DFT results

InP in F-43m, ordered alloy with Cd on 1 of 8 In sites, neutral In7CdP8 cell of symmetry F-43m, in tension along [111], other stresses relaxed by r2SCAN meta-GGA (remark: on a coarse k-mesh that may miss the band edges) → HOMO–LUMO gap at the maximum r2SCAN stress (zero if the dopant introduces carriers) 0.00 eV
fluorinated monoclinic HfO$_{2}$($\bar{1}$11) with 18.3 F per nm², after 4.6 exchanges per nm² of O for 2 F, one impact of a neutral 25 eV Ar atom, incidence along the normal, impact parameter b = 1.35 Å to F at height 1.2 Å above the top and b = 1.67 Å to F at height 1.0 Å above the top, aimed 0.1 Å from the highest Hf atom, slab at 0 K, at maximum projectile force by RPBE on r2SCAN geometries (remark: not checked against measurements; one trajectory, not a mean) → E$_{pot}$ − E$_{pot}$(slab at rest, projectile at ∞) 15.91 eV
RhH(PF$_{3}$)$_{4}$* → Rh(PF$_{3}$)$_{4}$* + H* on Rh(111) precovered with 5.7 CO/nm², in-plane cell area 1.57 nm² by harmonic transition-state theory on rev-vdW-DF2 (remark: this method missed its lab check on clean surfaces' barriers; may be too fast, as any rise to the separated fragments isn't counted) → log10(k$_{1}$/s⁻¹), forward step, T = 200 °C 10.7, log10(k$_{1}$/s⁻¹), forward step, T = 300 °C 11.0, log10(k$_{1}$/s⁻¹), forward step, T = 400 °C 11.3
an adatom of Mn on free-standing monolayer 2H-MoS2 by HSE06 hybrid DFT (remark: such sites, shapes and spins missed their lab check) → M$_{tot}$ (spin only, q = +2) 5 μB, nearest-neighbour Mn–S distance in charge state +2 2.39 Å, Mn atom height h relative to the outer atomic plane of the sheet at charge +2 1.50 Å, atomic charge of Mn by Bader partitioning, total charge +2 1.30 e, M$_{tot}$ (spin only, q = +1) 6 μB, nearest-neighbour Mn–S distance in charge state +1 2.61 Å
AlH3(N(CH3)3) adsorbed on Mo(110) precovered with 14.3 Al per nm², 1.12 nm² cell by rev-vdW-DF2 → shortest bond from adsorbate Al to surface Al 2.48 Å, shortest H–Al bond length between adsorbate and surface 1.72 Å, length of the Al–N bond in the adsorbed state 2.04 Å, length of the longest C-N bond within the adsorbed species 1.49 Å, length of the longest Al-H bond within the adsorbed species 1.85 Å
vdW bilayer of Ga$_{2}$Te$_{3}$ with α-In$_{2}$Se$_{3}$-type layers stacked AbBcA BaCcB and their four-coordinate sides pointing away from each other, stacking listed bottom to top, anions in uppercase by r2SCAN+rVV10 (remark: not checked against measurements; a layer's own planes slip at some shifts, so it may keep its form only by symmetry) → interlayer separation measured between the facing planes of atoms 3.353 Å, electrostatic potential offset between vacuum plateaus (top minus bottom) 71.7 mV, interlayer shear mode (SM) frequency for rigid layers 11.4 cm-1, interlayer breathing mode frequency in the rigid-layer approximation 18.7 cm-1, interlayer electrostatic potential difference (top minus bottom, averaged over each layer's atoms) 68.2 mV, interlayer electron transfer (bottom to top) -1.47 ×10¹² cm⁻²
OZn, Bi$_\text{Zn}$, charge +2, spin 1/2, about C3v symmetry, nucleus: Zn with 4 O at 1.92 to 2.05 Å, 2.05 Å from the atom with the most spin, mean of 6 alike by PBEsol on HSE06 geometries (remark: another electronic state than HSE06's; not a gapped ground state in this method; the isotropic part lacks core polarization) → ⁶⁷Zn isotropic hyperfine interaction A$_{iso}$ -1.05 MHz, axial component (A∥ − A$_{iso}$)/2 of the ⁶⁷Zn hyperfine tensor 0.14 MHz
indium zinc oxide (amorphous, 1 In per 3 Zn), H atom (neighbours Zn at 1.58 Å (which has 2 O), Zn at 2.07 Å (5 O); nearest O at 2.47 and 2.55 Å) at an O vacancy holding one H (charge -1; as H on metal; the missing O was bonded to 1 In and 3 Zn; nearest metals Zn at 1.3 Å, In at 2.0 Å, Zn at 2.1 Å, Zn at 2.3 Å and Zn at 3.1 Å) by r2SCAN meta-GGA (remark: such values missed their lab check, which had only other elements; a learned potential made the glass; it may ionize in a larger cell; metals trap two of the electrons, and in HSE06 such forms are almost never as stable as charge +1) → quadrupolar coupling C_Q(²H) 0.058 MHz, electric-field-gradient (EFG) asymmetry η 0.12
wurtzite ZnO with Zr on 4.17% of the cation sites and compensating vacancies on 4.17% of the cation sites, stress-free, one quasi-random Zn44Zr2O48 cell, single domain by DFT-LDA (remark: not checked against measurements) → piezoelectric coefficient e$_{33}$ 1.20 C/m2, piezoelectric coefficient e$_{31}$ -0.64 C/m2, piezoelectric coefficient e$_{15}$ -0.50 C/m2, e$_{31}$,f -1.34 C/m2
aqueous conversion of [CeF4(H2O)3]⁻ (distorted capped trigonal prismatic, doublet) to [CeF4(H2O)2]⁻ (octahedral, doublet), balanced with H2O(l) by LC-ωPBE-D3(BJ)/SMD//B3LYP-D4 with no outer waters (remark: not checked against measurements) → standard-state Gibbs free energy change (25 °C) -15.4 kJ mol⁻¹
Si$_{4}$O$_{5}$N$_{2}$ (amorphous), reaction Si-O + H2 → Si-H + H-O of one molecule with one Si-O bond, breaking one 1.65 Å bond picked so that both TS and product lie low in energy, where the target Si bonds to 2 O and 2 N and the outgoing O has 2 bonds to Si meeting at 91° by rev-vdW-DF2 on r2SCAN+rVV10 geometries (remark: the same calculation in r2SCAN+rVV10 missed its lab check on reaction energies; a learned potential made the glass) → energy of the product minus that of the free molecule plus the empty glass -0.06 eV
NbB2 in P6/mmm, Cl trapped at a vacancy of Nb, Cl next to 10 B and 2 Nb, including the vacancy's formation, Cl taken from HCl with release of H2, removed Nb referred to the pure element by r2SCAN meta-GGA (remark: not checked against measurements; the real crystal is probably full of vacancies, unlike this ideal one) → solution energy E$_{sol}$ excluding zero-point energy 8.55 eV, dissolution energy including zero-point vibrational energy 8.55 eV
dissociation of adsorbed cyclo[C(CH$_{3}$)(SiH$_{2}$)CHCHCHCH] into adsorbed cyclo[C(CH$_{3}$)(SiH)CHCHCHCH] and adsorbed H on the Si-terminated ZrSi$_{2}$(021) slab (axis convention c < a < b) by optB88-vdW//rev-vdW-DF2 (remark: not checked against measurements) → energy change of the surface reaction, each species adsorbed on its own -0.20 eV
aqueous oxidation of the Si-Si bond of SiH(OSiH3)(SiH3)-SiH3 (a cluster model of silicon's native oxide) by H2SO5, stepwise oxidation mechanism, with 3 additional explicit waters, etchant as a preformed complex at 1 M by r2SCAN-D4/SMD//B3LYP-D4 (remark: this method missed its lab check; the change with temperature is unreliable) → per-bond log10 TST rate (rate in s⁻¹) for 1 M preassociated etchant at T = 80 °C -3.6, per-bond log10 TST rate (rate in s⁻¹) for 1 M preassociated etchant at T = 130 °C -2.7
elementary step AlClI$_{2}$* + * → AlClI* + I* on NiAl(100) with Al termination by RPBE//rev-vdW-DF2 (remark: no saddle, as the path falls straight to the products; the top lies below the separated reactants or products) → activation energy along the proposed path, from the adsorbed reactant -0.01 eV, apparent barrier along the proposed path, referenced to the gas-phase reactant -2.06 eV
BN in F-43m, Ni on B's site, charge -1, spin 1, about Cs symmetry, nucleus: N with 3 B at 1.50 to 1.51 Å and 1 Ni at 1.82 Å, 1.82 Å from the atom with the most spin, mean of 2 alike by HSE06 hybrid DFT → ¹⁴N A-tensor eigenvalue of smallest magnitude 2.28 MHz, ¹⁴N HFC principal value A$_{ii}$ (second largest in magnitude) 2.96 MHz, largest-magnitude principal component of the nitrogen-14 hyperfine interaction 12.1 MHz, core spin-polarisation contribution to the ¹⁴N Fermi contact term -2.83 MHz